Computed values

r²SCAN+rVV10 predicts that an isolated slab with 8 metal-atom layers built from bulk ferroelectric Pca21 Hf₀.₅Zr₀.₅O₂ in the (011) orientation (polar axis c, Hf and Zr in alternate planes, at +3% biaxial strain, bare, faces named by its polarization as cut) (remark: not checked against measurements) has an in-plane stress σ along the 5.41 Å cell vector (bulk reference at the same strain, + tensile, − compressive) of 10.19 GPa, an in-plane stress σ orthogonal to the 5.41 Å cell vector (bulk reference at the same strain, + tensile, − compressive) of 9.14 GPa and a σ12 magnitude for bulk material strained to match the film (axis 1 along the 5.41 Å cell edge, axis 2 in-plane) of 0.06 GPa.